Computed values

Compound  Space group  System  Theory  Result
Zn3Ga  Immm, No. 71  (001) in-plane biaxial strain of +2%  PBE  theoretical energy gap 0.0 eV
CsFeHfF7  Cmcm, No. 63  -  PBE+U  a 6.605 Å; length of lattice vector b 11.50 Å; c lattice constant 8.402 Å